DFT results

[PBEsol] H at the Σ7 symmetric tilt grain boundary of bcc W with boundary plane (321) and tilt axis [-111], one impurity atom per 0.94 nm² (remark: the same calculation in r2SCAN missed its lab check): ΔE_seg for the lowest-energy segregation site, bulk W interstitial reference (negative = attractive) = -1.02 eV